Computed values

C$_{2}$N$_{2}$(001) surface in Pbca, against: Si
functional: band alignment in DD-RSH-CAM (as a correction to r²SCAN+rVV10)
remark: about 0.5 eV less on a face of like energy
barrier for electrons from silicon by DD-RSH-CAM: 1.84 eV
limiting barrier from silicon by DD-RSH-CAM: 1.84 eV